crystal & space group & case & theory & remark & result & measured \\
\hline
Y6SbP2Se3 & P-1 & S substituting for P, 1 in 6 & HSE06 & - & electronic density of states near the Fermi level (within about 0.4 eV) 0.287 states/eV per atom & - \\
InGaAl4Sb6 & P1 & neutral Sb-on-Al antisite (site 2 of 4), 24-atom cell & mBEEF & - & calculated HOMO-LUMO energy gap ΔE_HL 0.000 eV & - \\
Y2Ni3TiGe4 & C222 & - & LDA & - & electronic density of states near the Fermi level (within about 0.4 eV) 0.528 states/eV per atom & - \\
InGaO3 II & - & - & r2SCAN0 & - & calculated maximum bandgap in the neighbourhood of the Fermi energy 4.633 eV; calculated HOMO-LUMO energy gap ΔE_HL 4.633 eV & InGaO3 (β-Ga2O3 type, C2/m): band gap 3.3 eV (approximate) \\
Zr2C & R-3m & (11-20) surface, 8.3 Å film & PET-OMAD-S (machine-learned potential) & - & surface formation energy 2.29 J m-2 & - \\
Nb2WMoSe8 & P-6m2 & neutral F interstitial, 36-atom cell & r2SCAN+D3(BJ) & doubtful: the result may have an error that comes from the set-up or the analysis & largest displacement of a host atom 2.926 Å & - \\
V-Mo-Cr compound V4Mo4Cr & I4/mmm, no. 139 & (110) facet, thickness t = 19.2 Å & r2SCAN & - & electronic density of states near the Fermi level (within about 0.2 eV) 0.718 states/eV per atom & - \\
Sr-Zn-Bi compound Sr6ZnBi2 & P-62m, no. 189 & - & MACE-MPA-0 (machine-learned potential) & - & average volume per atom 38.6 Å³/atom & - \\